Computed values

[MACE-MPA-0 (machine-learned potential)] Lu3AlTe6 (R-3): Voigt–Reuss–Hill shear modulus = 19.67 GPa, aggregate Young's modulus Y (VRH) = 49.45 GPa, elastic modulus C11 = 58.48 GPa, elastic modulus C12 = 16.46 GPa, elastic modulus C13 = 21.30 GPa, elastic modulus C33 = 73.17 GPa
[r2SCAN meta-GGA] B19 VPt (remark: doubtful): Voigt–Reuss–Hill shear modulus = 96.75 GPa, aggregate Young's modulus Y (VRH) = 258.3 GPa, Poisson's ratio (Voigt–Reuss–Hill average) = 0.335, polycrystalline longitudinal elastic wave velocity v_l = 5.178 km/s, v_t (polycrystal) = 2.580 km/s, Debye temperature Θ_D from the average sound velocity = 357.1 K
[MACE-MPA-0 (machine-learned potential)] Fe4CoPb2 (R-3m): Voigt–Reuss–Hill shear modulus = 22.61 GPa, aggregate Young's modulus Y (VRH) = 63.54 GPa, elastic modulus C11 = 191.5 GPa, elastic modulus C12 = 100.7 GPa, elastic modulus C13 = 85.86 GPa, elastic modulus C33 = 118.9 GPa
[rev-vdW-DF2] ZrP2O6H2 (P-3m1): Voigt–Reuss–Hill shear modulus = 25.49 GPa, aggregate Young's modulus Y (VRH) = 63.14 GPa, elastic modulus C11 = 174.9 GPa, elastic modulus C12 = 54.35 GPa, elastic modulus C13 = 16.76 GPa
[EAM (force field)] FeNi5 (C2/m): Voigt–Reuss–Hill shear modulus = 75.82 GPa, aggregate Young's modulus Y (VRH) = 197.6 GPa, Poisson's ratio (Voigt–Reuss–Hill average) = 0.303, polycrystalline longitudinal elastic wave velocity v_l = 5.528 km/s, v_t (polycrystal) = 2.937 km/s, Debye temperature Θ_D from the average sound velocity = 439.4 K
[DFT (PBEsol)] LiGeNO (Pmmn): Voigt–Reuss–Hill shear modulus = 112.4 GPa, aggregate Young's modulus Y (VRH) = 266.6 GPa, Poisson's ratio (Voigt–Reuss–Hill average) = 0.186, polycrystalline longitudinal elastic wave velocity v_l = 7.474 km/s, v_t (polycrystal) = 4.642 km/s
[MACE-MPA-0 (machine-learned potential)] MnPtSn (F-43m), in the UPtSn lattice: Voigt–Reuss–Hill shear modulus = 26.66 GPa, aggregate Young's modulus Y (VRH) = 63.64 GPa, elastic modulus C11 = 62.02 GPa, elastic modulus C12 = 20.91 GPa, elastic modulus C44 = 31.73 GPa, Poisson's ratio (Voigt–Reuss–Hill average) = 0.194
[SevenNet-l3i5 (machine-learned potential)] YLu2As3 (I4/mmm): Voigt–Reuss–Hill shear modulus = 42.69 GPa, aggregate Young's modulus Y (VRH) = 108.6 GPa, elastic modulus C11 = 133.6 GPa, elastic modulus C12 = 67.28 GPa, elastic modulus C13 = 37.82 GPa, elastic modulus C33 = 163.1 GPa
[EAM (force field)] Ni7Ag4 (C2/m): Voigt–Reuss–Hill shear modulus = 35.82 GPa, aggregate Young's modulus Y (VRH) = 97.95 GPa, Poisson's ratio (Voigt–Reuss–Hill average) = 0.367, polycrystalline longitudinal elastic wave velocity v_l = 4.283 km/s, v_t (polycrystal) = 1.962 km/s, Debye temperature Θ_D from the average sound velocity = 275.3 K
[MACE-MPA-0 (machine-learned potential)] Zr4ZnCdS (P-1): Voigt–Reuss–Hill shear modulus = 30.24 GPa, aggregate Young's modulus Y (VRH) = 81.83 GPa, Poisson's ratio (Voigt–Reuss–Hill average) = 0.353, polycrystalline longitudinal elastic wave velocity v_l = 4.501 km/s, v_t (polycrystal) = 2.146 km/s, Debye temperature Θ_D from the average sound velocity = 261.5 K
[PET-OMat-S (machine-learned potential)] Pd7Li3 (C2/m): Voigt–Reuss–Hill shear modulus = 35.27 GPa, aggregate Young's modulus Y (VRH) = 95.50 GPa, Poisson's ratio (Voigt–Reuss–Hill average) = 0.354, polycrystalline longitudinal elastic wave velocity v_l = 4.227 km/s, v_t (polycrystal) = 2.010 km/s, Debye temperature Θ_D from the average sound velocity = 275.6 K
[PET-OMAD-S (machine-learned potential)] Al6GaP4As3 (R3m): Voigt–Reuss–Hill shear modulus = 39.94 GPa, aggregate Young's modulus Y (VRH) = 102.0 GPa, elastic modulus C11 = 138.1 GPa, elastic modulus C12 = 50.16 GPa, elastic modulus C13 = 40.41 GPa, elastic modulus C33 = 145.3 GPa